First-principles data

InZnY₂ in Fm3̄m, No. 225
functional: DFT-LDA
theoretical band-gap energy: 0.00 eV

LaYFe2Ge2Si4 in Amm2
functional: HSE06 hybrid DFT
theoretical band-gap energy: 0.00 eV

GaBa₂Si in Amm2, No. 38
functional: DFT-LDA
theoretical band-gap energy: 0.00 eV

W₂C₃ in P6₃/mmc, No. 194
functional: r2SCAN+D3(BJ)
theoretical band-gap energy: 0.00 eV

Ga₂CuLiO₄ in P6̄m2, No. 187
functional: PBEsol+U
theoretical band-gap energy: 1.31 eV

SbBr₃ (antimony tribromide) in P1̄, No. 2, at a pressure of 4 GPa
functional: TPSSh
theoretical band-gap energy: 2.54 eV

Mn₂SrSb₂ in P3̄m1, No. 164, -2% (0001) biaxial strain
functional: PBEsol+DMFT
remark: not the ground state
theoretical band-gap energy: 0.00 eV

WC-type ZrS in P-6m2
functional: HSE06 hybrid DFT
theoretical band-gap energy: 0.00 eV
experiment: ZrS (NaCl type, Fm-3m): band gap = 0 eV (a metal, no gap)

tetragonal SiS2 in I-42d, +1.6% biaxial strain in the (001) plane, other dimensions held
functional: vdW-DF3-opt1
theoretical band-gap energy: 3.23 eV

Nb₂SiP in P4mm, No. 99
functional: rVV10
theoretical band-gap energy: 0.00 eV

Ru₂CO in R3m, No. 160
functional: HSE06 hybrid DFT
theoretical band-gap energy: 1.13 eV

Hf3Ti3MoW2Cu3 in Imm2
functional: HSE06 hybrid DFT
theoretical band-gap energy: 0.00 eV